We ran TASK on a near-interfacial silicon vacancy in a SiO2/Si0.75Ge0.25 heterostructure ((110) orientation, Si0.75Ge0.25 strained in plane to match silicon) (Si0.75Ge0.25 side of interface 2, d = 4.5 Å, NN = 1 Ge + 3 Si) (remark: one site in one model; one charge is only metastable; a broken-symmetry spin state; the same calculation in HSE06 missed its lab check) and found that its ε(+1/0) − E_VBM, Si0.75Ge0.25 is -0.45 eV.